Computed values

r2SCAN meta-GGA gives cadmium at the zinc position in ScHf2Rh4Zn [R-3m] (1 in 4) a substitution energy of 0.50 eV. r2SCAN+D3(BJ)-ATM+SOC predicts that Sn substituting for Al (site 1 of 3) in GaAlPSb [Pm] (1 in 12) (remark: doubtful: it includes the strain energy of another functional's geometry) has a substitution energy of 1.81 eV. optB88-vdW gives lead at the cadmium position in Cd2GeAs4 [Pnma] (1 in 8) (remark: doubtful: it includes the strain energy of another functional's geometry) a substitution energy of 0.59 eV. SevenNet-l3i5+D3(BJ) (machine-learned potential) gives sulfur at the oxygen position (site 3 of 3) in Lu2Si2O7 [C2/m] (1 in 28) a substitution energy of 4.05 eV. HSE06 hybrid DFT predicts that zirconium at the indium position in InS [Pnnm] (1 in 16) (remark: doubtful: it relaxed to a cell whose proportions differ from the given one's by over 8%) has a substitution energy of -0.17 eV. HSE06 hybrid DFT gives antimony at the bismuth position in CaScBi2 [R-3m] (1 in 14) a substitution energy of -0.39 eV. r2SCAN meta-GGA predicts that Au substituting for Zn in Cu7Zn [Fm-3m] (1 in 4) (remark: doubtful) has a substitution energy of 0.21 eV. PET-OMat-S (machine-learned potential) predicts that Ni substituting for Al (6-fold site) in Y3Ag2Al7 [C2/m] (1 in 21) has a substitution energy of -0.31 eV.